Simulation summary

N8 Ti7 V1 in Fm-3m, Sc in dilute solid solution
functional: DFT (r2SCAN)
remark: it replaces Ti; with a chemical potential of -2.86 eV for the replaced atom
enthalpy of solution from the pure element: -3.25 eV

NbAs in I41md, dilute Ga solute
functional: DFT (r2SCAN)
remark: it replaces As; with a chemical potential of -1.25 eV for the replaced atom
enthalpy of solution from the pure element: 0.82 eV